DFT results

At the r2SCAN + T-matrix and Boltzmann transport level, carbon-site zirconium in 3C-silicon carbide (charge state 0, off-center Zr resembling a vacancy-interstitial pair, defect density 1e20 cm⁻³, RTA at 300 K) (remark: this method missed its lab check; may not be converged in the phonon mesh) shows a phonon frequency (below which 50% of the heat is carried) of 1.7 THz and a phonon mean free path (below which 50% of the heat is carried) of 2200 nm.